DFT results

Within rev-vdW-DF2, cyclo[CCH2CH2CHCHCH2CH2CH] adsorbed on Ir(111) precovered with 3.9 O per nm² (1.03 nm² cell) is found to have a shortest adsorbate-to-substrate C–Ir bond distance of 2.07 Å and a largest C-C bond length inside the adsorbate of 1.55 Å.